DFT results

Formula	Method	Remark	Result
bilayer Sb2Te3	r²SCAN+rVV10	-	normal stiffness 35.1 GPa/nm; shear stiffness 17.4 GPa/nm; gap between the layers' outermost nuclei 2.99 Å
PdTe bilayer	r²SCAN+rVV10	-	normal stiffness 157 GPa/nm; shear stiffness 46.3 GPa/nm; gap between the layers' outermost nuclei 2.61 Å
bilayer BiTeI	r²SCAN+rVV10	this method failed a lab check: normal stiffness	normal stiffness 34.3 GPa/nm
VPS<sub>4</sub> bilayer	r²SCAN+rVV10	-	normal stiffness 45.0 GPa/nm; shear stiffness 17.2 GPa/nm; gap between the layers' outermost nuclei 2.46 Å